Calculated properties

compound & symmetry & case & functional & result \\
\hline
ε-CoSi & - & (100) surface, spin-unpolarized & GGA-PBEsol & surface energy per unit area 2.26 J/m2 \\
BaLaO₂ & Fd3̄m & - & r²SCAN & total magnetic moment per atom 0.00 μ_B/atom \\
Ni₂O₅Sc₂ & Cmc2₁ & - & r2SCAN+U & total magnetic moment per atom 0.00 μ_B/atom \\
GeMoO₄ & P2/c & - & r²SCAN & heat of formation -1.81 eV atom⁻¹ \\